Q: What does r2SCAN meta-GGA give for CaLaAuSi₃ [Amm2] (on the lattice of BaLaAuSi3)?
A: The mean nearest-neighbor separation is 2.724 Å and the average distance from the Ca site to its 12 nearest neighbors is 3.390 Å.